First-principles data

According to DFT-r2SCAN, O64RuSn8Zr23 (P-42m) has a crystal density of 6.46 g/cm³, a ΔE vs. competing phases of 67 meV atom⁻¹ and an atomisation energy per atom of 6.70 eV/atom. According to r2SCAN+rVV10, orthorhombic LaGaO3 (Pnma) has a crystal density of 7.25 g/cm³ and an atomisation energy per atom of 6.18 eV/atom. Experimentally, it has a density of 7.208 g/cm³ (perovskite, from unit-cell volume). According to r2SCAN+rVV10, RbDyS2 (R-3m) has a bulk modulus B of 50 GPa. At the DFT-r2SCAN level, the (0001) face of N10Si2Ta2Ti5 (P-3m1) shows a surface energy per unit area of 0.06 J m⁻². According to r2SCAN+rVV10, cadmium(II) sulfide (C2/m) has a crystal density of 4.39 g/cm³, a ΔE vs. competing phases of 73 meV atom⁻¹ and an atomisation energy per atom of 2.92 eV/atom. In the lab, CdS (P63mc) shows a cohesive energy of 2.84 eV per atom (heats of formation). In the lab, CdS (hexagonal, P63mc) shows a density of 4.82 g/cm³ (298 K). At the r2SCAN+rVV10 level, a neutral missing Zn atom (v_Zn) in P2Se6Zn9 (Imm2) shows a total magnetic moment difference (cell with one vacancy minus perfect cell) of 0.00 μB. At the r2SCAN+rVV10 level, O5SiW (C2/c) shows a cell volume per atom of 12.2 A^3/atom. At the DFT-r2SCAN level, Al4Ir5Si2 (P-3m1) shows a shear modulus G of 108 GPa and an elastic modulus of 280 GPa. At the DFT-r2SCAN level, B4MnW2 (Immm) shows a cell volume per atom of 9.5 A^3/atom. According to DFT-r2SCAN, hP6-tungsten diboride has a shear modulus G of 275 GPa and an elastic modulus of 642 GPa. According to DFT-r2SCAN, Ge3IrSn (P3_121) has a heat of formation of -0.07 eV/atom. At the DFT-r2SCAN level, the (112) face of Al2Fe2Os2TiW (I-42d) (spin-unpolarized) shows a surface energy per unit area of 3.48 J m⁻².